the reaction SiHOC(CF3)(CHC(CF3)(O))* → hfac* + SiH* on Ir(100), hfac: hexafluoroacetylacetonate | harmonic transition-state theory on RPBE//rev-vdW-DF2 | log10 k_f(200 °C) in s⁻¹: 8.5 | log10 k_f(300 °C) in s⁻¹: 9.3 | log10 k_f(400 °C) in s⁻¹: 9.8 | log10 of the reverse reaction rate per site in s⁻¹ at unit coverages and 300 °C: 2.4
the reaction Rh(EtCp)(cod)* → Rh(cyclo[CH2CH2CHCHCH2CHCHCH])(EtCp)* + H* on Rh(111) precovered with 7.6 O per nm², 1.57 nm² cell, cod: 1,5-cyclooctadiene | harmonic transition-state theory on r²SCAN+rVV10//rev-vdW-DF2 (remark: the same calculation in rev-vdW-DF2 missed its lab check on clean surfaces' barriers; includes a transfer of charge that depends on the cell, and is probably overstated; the layer has a lower arrangement that the search missed; the layer rearranges into a higher form than its reference, and a lower one may exist; the search may have missed a lower arrangement of the layer; the slab's lower magnetic state isn't used; may be too fast, as any rise to the separated fragments isn't counted) | log10 k_f(200 °C) in s⁻¹: 6.0 | log10 k_f(300 °C) in s⁻¹: 7.1 | log10 k_f(400 °C) in s⁻¹: 7.8